With DFT-r2SCAN, we obtain for the neutral point defect H_i in monoclinic Ga6NAs4Sb (Cm, #8) (calculated in a cell of 36 atoms) a density of states within about 0.4 eV of the Fermi level of 0.085 states/eV per atom. Calculations on Pt substituting for Pd in SrPdSi (P213) (1 in 16) with DFT-PBEsol yield a density of states within about 0.4 eV of the Fermi level of 0.315 states/eV per atom.